First-principles data

According to HSE06, LaY2ScP4 in Imma has a theoretical VBM–CBM gap of 0.00 eV.

According to HSE06, RuIn3 in P42/mnm ((110) in-plane biaxial strain of +1.5%, no out-of-plane cell relaxation) has a theoretical VBM–CBM gap of 0.58 eV.

At the PBEsol level, RbCrS2O8 in P-3 shows a highest spin moment of any atom of 2.766 Bohr magnetons.

At the PET-MAD-S 1.6 (machine-learned potential) level, TaTiNb5Pd in Immm (uniaxial strain ∥ [100]: +1.2%) shows a total energy per atom referenced to zero strain of 0.743 meV/atom and a uniaxial stress (+ tensile, − compressive) of 1.137 GPa.